Compound, Symmetry, System, Theory, Result, expt.
In7Te, Fm-3m, -, DFT (r2SCAN), formation energy -0.02 eV/atom, -
chalcopyrite lithium gallium telluride, -, -, DD-RSH-CAM with spin-orbit coupling, calculated excess of the least direct gap over the band gap by DD-RSH-CAM 0.19 eV, -
Tm2Ta2C3, C2/m, -, DFT (r2SCAN), bulk modulus 172 GPa, -
Zr3Zn3C, Fd-3m, (111) facet, DFT (r2SCAN), surface energy 1.84 J/m2, -
YNi4In6, P-6m2, -, DFT (r2SCAN), bulk modulus 103 GPa, -
HoMn2, P6_3/mmc, (0001) facet, DFT (r2SCAN), surface energy 1.55 J/m2, -
Y2AsS, R-3m, (10-14) surface, DFT (r2SCAN), surface energy 0.73 J/m2, -
Sc6O5, C2/m, (131) facet, DFT (r2SCAN), surface energy 1.07 J/m2, -
CoSbS, P213, "temperature: 600, carriers: electrons, doping: 19", r²SCAN's bands with HSE06's correction to the gap (with spin-orbit coupling), calculated band gap with spin-orbit coupling 1.35 eV, "CoSbS (pararammelsbergite type, Pbca): band gap 0.5 eV (thermal gap, from data above 600 K, resistivity vs temperature)"
Y4Co3Ga16, P4/mmm, -, "r²SCAN, from the optical spectrum", plasma energy of the free electrons 2.72 eV, -
La2GeS, I4_1/amd, -, DFT (r2SCAN), density 5.59 g/cm³; energy above competing phases -11 meV/atom; cohesive energy 5.42 eV/atom; states at Fermi level 0.19 per eV per atom, -
ScGa(BO3)2, R-3, -, Boltzmann equation in r²SCAN, "share of the lattice thermal conductivity that is tunnelling between modes at 300 K by the Boltzmann equation in r2SCAN 2.40 %; ratio of the best direction's lattice thermal conductivity to the worst's at 300 K by the Boltzmann equation in r2SCAN 1.19; lattice thermal conductivity in r2SCAN at 300 K in the worst direction 12.8 W/(m K); mean width of the phonons, as a share of their frequency, at 300 K by the Boltzmann equation in r2SCAN 1.14 %; mean lattice thermal conductivity at 300 K by the Boltzmann equation in r2SCAN 14.39 W/(m K)", -
La4O, Pm-3m, -, "r²SCAN+rVV10, with independent particles", film's extinction coefficient k at 193 nm 1.27; film's refractive index n at 193 nm 0.80; thickness for an optical density of 3 at 193 nm 90 nm, -
CoNiGa2, P4/mmm, -, DFT (r2SCAN), shear modulus 72 GPa; Young's modulus 191 GPa, -
HgGa4Sb4Te, Cm, (30-2) facet, r²SCAN+rVV10, surface energy 0.57 J/m2, -
Li2BaMg10, Fmmm, (100) facet, DFT (r2SCAN), work function 3.10 eV, -
RbBiS2, R-3m, -, r²SCAN+rVV10, net magnetic moment 0.00 μB/atom, -
Sr2Cd15Sn2, R-3m, -, DFT (r2SCAN), formation energy -0.17 eV/atom, -
Ti3Sn, Pm-3m, -, r²SCAN+rVV10, shear modulus 50 GPa; Young's modulus 130 GPa, -
Mo6ZnSi, Pm-3, -, DFT (r2SCAN), "London penetration depth without defects in r2SCAN, with any correction for spin-orbit coupling 52 nm; coherence length without defects in r2SCAN, with any correction for spin-orbit coupling 979 nm; product of λ and the phonons' mean square energy in r2SCAN, with any correction for spin-orbit coupling 270 meV²; logarithmic mean energy of the phonons that couple in r2SCAN, with any correction for spin-orbit coupling 24.0 meV", -
antifluorite silver telluride, -, -, r²SCAN+rVV10, density 7.77 g/cm³; energy above competing phases 65 meV/atom; cohesive energy 2.96 eV/atom; states at Fermi level 0.00 per eV per atom, "density 8 g/cm³ (β, cubic, X-ray); Ag2Te (P21/c): cohesive energy 2.82 eV per atom (heats of formation)"
Ag2HgGeTe3Se, Cm, -, HSE06 with spin-orbit coupling, calculated band gap 0.35 eV, -
Ni2Si3, P6_3/mmc, -, DFT (r2SCAN), "spin polarisation of the current, negative for the minority spin 0.00 %; lowest plasma frequency of any direction 5.09 eV; highest plasma frequency of any direction 6.92 eV; resistivity times mean free path 10.7 10⁻¹⁶ Ω m²; resistivity times mean free path, along the best axis 9.2 10⁻¹⁶ Ω m²; resistivity times mean free path, along the worst axis 16.0 10⁻¹⁶ Ω m²", -
TlAsO2, Pbcm, -, hybrid DFT (HSE06), calculated least direct gap 3.22 eV, -
Cu2HgO4, I4_1/a, -, r²SCAN+U, bulk modulus 142 GPa, -
ScTi5N4, C2/m, -, "r²SCAN+DMFT at 600 K with no U on the anions, paramagnetic, from the conductivity under 0.5 eV", plasma energy of the conductivity under 0.5 eV by DMFT 3.58 eV, -
SrCa2O3, P-3m1, -, DD-RSH-CAM with spin-orbit coupling, calculated excess of the least direct gap over the band gap by DD-RSH-CAM 0.31 eV, -
V3N2, Pmn2_1, -, DFT (PBEsol), formation energy -1.14 eV/atom, -
Sr2MnZrO6, Fm-3m, (311) facet, r²SCAN+U, surface energy 1.58 J/m2, -
WSi, P2_13, -, DFT (r2SCAN), root-mean-square Fermi velocity 4.26 10⁵ m/s; plasma frequency along a 4.12 eV; plasma frequency along b 4.12 eV; plasma frequency along c 4.12 eV, -
LiGdSn2, P4/mmm, -, "r²SCAN, with independent particles", film's extinction coefficient k at 365 nm 2.52; film's refractive index n at 365 nm 1.88, -
MoPd4, R-3m, -, "r²SCAN, intrinsic part, bands filled at 300 K", spin Hall conductivity in r2SCAN with the spin along its own flow 45 ħ/e S/cm; spin Hall conductivity in r2SCAN 599 ħ/e S/cm, -